DFT-r2SCAN gives a neutral In interstitial in MgInBi (F-43m) (24-atom cell) a calculated gap between the highest occupied and lowest unoccupied levels of 0.000 eV.
HSE06@PBE gives KCNS (Pbcm) a calculated maximum gap around the Fermi energy of 5.237 eV and a calculated gap between the highest occupied and lowest unoccupied levels of 5.237 eV.